The (010) surface of Ca3Cu4Si2 (C2/m) (8.0 Å film) was studied in DFT-HSE06 (remark: doubtful: it includes the strain energy of another functional's geometry), where its surface energy equals 1.00 J/m².
Within DFT-PBEsol, the (110) surface of Rh2CoAl (Fm-3m, no. 225) (slab thickness = 6.3 Å) is found to have a surface energy of 2.23 J/m².
Within HISS, the (100) surface of LaAgOSe (P4/nmm) (10.2 Å film) (remark: doubtful: it includes the strain energy of another functional's geometry) is found to have a surface energy of 0.89 J/m².
Within SevenNet-0 (machine-learned potential), the (110) surface of ScHfIrCu (F-43m) (11.4 Å film) is found to have a surface energy of 1.18 J/m².
Within DFT-r2SCAN, the (100) surface of ThCo2P2 (P4/nmm, no. 129) (slab thickness = 6.0 Å) (remark: doubtful: it includes the strain energy of another functional's geometry) is found to have a surface energy of 1.65 J/m².
Within DFT-HSE06, the (10-10) surface of ScAu2Zn2Ga (P-3m1, no. 164) (slab thickness = 11.6 Å) (remark: doubtful: it includes the strain energy of another functional's geometry) is found to have a surface energy of 1.06 J/m².
Within SCAN+rVV10, the (001) surface of TaVSi (Pnma, no. 62) (slab thickness = 7.8 Å) (remark: doubtful: it includes the strain energy of another functional's geometry) is found to have a surface energy of 3.22 J/m².
Within HISS, the (11-20) surface of IrCo (P-6m2) (6.6 Å film) (remark: doubtful: it includes the strain energy of another functional's geometry) is found to have a surface energy of 1.36 J/m².
Within MACE-MPA-0 (machine-learned potential), the (111) surface of Y6Al2O (Fm-3m, no. 225) (slab thickness = 10.9 Å) is found to have a surface energy of 1.11 J/m².
Within optB86b-vdW, the (110) surface of LaSb (P4/mmm, no. 123) (slab thickness = 8.8 Å) is found to have a surface energy of 0.89 J/m².
Within LAK, the (110) surface of NaCdSbS3 (C2/c, no. 15) (slab thickness = 8.5 Å) (remark: doubtful: it includes the strain energy of another functional's geometry) is found to have a surface energy of 0.43 J/m².
The (100) surface of HfMoGe (Pnma, no. 62) (slab thickness = 7.0 Å) was studied in DFT-HSE06 (remark: doubtful: it includes the strain energy of another functional's geometry), where its surface energy equals 2.96 J/m².
Within vdW-DF2, the (100) surface of Sc3CAs (Cmcm, no. 63) (slab thickness = 5.3 Å) (remark: doubtful: it includes the strain energy of another functional's geometry) is found to have a surface energy of 1.57 J/m².
Within r2SCAN+rVV10, the (100) surface of Fr2AgAuCl6 (I4/mmm, no. 139) (slab thickness = 14.5 Å) (remark: doubtful: it includes the strain energy of another functional's geometry) is found to have a surface energy of 0.24 J/m².
Within DFT-r2SCAN, the (001) surface of CaSnF6 (Fm-3m, no. 225) (slab thickness = 12.7 Å) is found to have a surface energy of 0.36 J/m².
Within DFT-PBEsol, the (100) surface of YMnFeGe2 (I-4m2, no. 119) (slab thickness = 5.8 Å) is found to have a surface energy of 1.99 J/m².
The (110) surface of Pd5Au4Bi (P4/mmm, no. 123) (slab thickness = 7.1 Å) was studied in DFT-r2SCAN (remark: doubtful: the cells may differ in a second way, such as a distortion that only some of them made, so their differences needn't come from the stated change), where its surface energy equals 1.00 J/m².
The (100) surface of HfPtPd2 (I4/mmm, no. 139) (slab thickness = 5.9 Å) was studied in PET-OMat-S (machine-learned potential), where its surface energy equals 1.90 J/m².
Within DFT-PBEsol, the (10-10) surface of CaZnSn (P63mc) (12.0 Å film) is found to have a surface energy of 1.27 J/m².
The (110) surface of Ga2GeSe (I-42d, no. 122) (slab thickness = 8.1 Å) was studied in vdW-DF-cx (remark: doubtful: it includes the strain energy of another functional's geometry), where its surface energy equals 0.68 J/m².
The (100) surface of Mg8Bi (I4/mmm, no. 139) (slab thickness = 9.7 Å) was studied in r2SCAN+D3(BJ), where its surface energy equals 0.89 J/m².
The (100) surface of Pd2AuIn2 (P4/mbm, no. 127) (slab thickness = 3.7 Å) was studied in MACE-MPA-0 (machine-learned potential), where its surface energy equals 0.89 J/m².
Within PET-OMat-S (machine-learned potential), the (11-20) surface of Pt2Al3 (P-3m1, no. 164) (slab thickness = 4.2 Å) is found to have a surface energy of 1.33 J/m².
The (010) surface of KCNSe (P2_1/c, no. 14) (slab thickness = 11.2 Å) was studied in DFT-PBEsol, where its surface energy equals 0.12 J/m².